- AuIn (Cmcm), (001) surface, 12.8 Å film: DFT-PBEsol (remark: doubtful) DOS near EF (about ±0.2 eV) 0.367 states/eV per atom
- In1 La6 Sn2 (P-62m), (10-10) facet, 7.5 Å slab: DFT-HSE06 DOS near EF (about ±0.2 eV) 1.161 states/eV per atom
- Ge4 Ti6 Zr1 (R-3m), (0001) facet, 14.0 Å slab: DFT-PBEsol DOS near EF (about ±0.2 eV) 1.127 states/eV per atom
- Cu2 Fe1 Ni1 (P4mm), (110) facet, 3.5 Å slab: DFT-PBEsol DOS near EF (about ±0.2 eV) 0.856 states/eV per atom, degree of spin polarisation around EF -68.22 %, largest on-site spin moment 2.842 Bohr magnetons
- Ir8 W1 (I4/mmm), (001) facet, 5.8 Å slab: HISS DOS near EF (about ±0.2 eV) 0.908 states/eV per atom
- B2 C1 La1 Pt2 (I4/mmm): MVS DOS near EF (about ±0.2 eV) 0.340 states/eV per atom
- Al4 Ge1 Pt1, film with its surfaces parallel to the (101) planes, thickness ≈ 14 Å, indices referred to the ordered cell, Ga substituted for the outermost Al: DFT-r2SCAN DOS near EF (about ±0.2 eV) 0.254 states/eV per atom
- La3Pd2Au3 (Cmcm), (110) surface, 7.7 Å film: DFT-HSE06 DOS near EF (about ±0.2 eV) 0.509 states/eV per atom